Simulation summary

monoclinic ordered GaP0.625As0.375 [Pm, monoclinic] was studied in revPBE, where its formation enthalpy equals -0.4 eV/atom.

Within MS2, monoclinic NbTaTiLaO8 [P2, monoclinic] (remark: doubtful: it includes the strain energy of another functional's geometry) is found to have a formation enthalpy of -3.1 eV/atom.

Mg4CdZnO6 [P-3m1] was studied in SevenNet-0 (machine-learned potential), where its formation enthalpy equals -2.2 eV/atom.

tetragonal Al2TaTi [P4/mmm, tetragonal] was studied in r²SCAN+rVV10, where its formation enthalpy equals -0.4 eV/atom.

wurtzite lithium chloride was studied in DFT-r2SCAN, where its formation enthalpy equals -2.1 eV/atom. As measured, LiCl (NaCl structure, Fm-3m) has a formation enthalpy of -96 kcal/mol (298 K).

rhombohedral ordered Ga0.25Al0.75Sb0.5As0.5 [R3m, rhombohedral] was studied in rSCAN, where its formation enthalpy equals -0.4 eV/atom.

Within PET-OMAD-S (machine-learned potential), tetragonal In2CH2 [I-4m2, tetragonal] is found to have a formation enthalpy of 0.7 eV/atom.

Within DFT-PBE, tetragonal AlGaCoPd [P4mm, tetragonal] (remark: doubtful: it includes the strain energy of another functional's geometry) is found to have a formation enthalpy of -0.5 eV/atom.

Within PBE+D3, monoclinic Cd3S2Se [C2, monoclinic] is found to have a formation enthalpy of -0.6 eV/atom.

Within MACE-MPA-0 (machine-learned potential), rhombohedral ordered ZnSn0.5Si0.5O3 [R3, rhombohedral] is found to have a formation enthalpy of -1.9 eV/atom.

Within DFT-PBEsol, ReB2-type tungsten diboride [P63/mmc, hexagonal] is found to have a formation enthalpy of -0.4 eV/atom.

Within optB88-vdW, gamma-germanium nitride [Fd-3m, cubic] is found to have a formation enthalpy of 0.0 eV/atom. In the lab, Ge3N4 (phase not stated) shows a formation enthalpy of -65.27 kJ/mol, or -0.09664 eV/atom (298 K).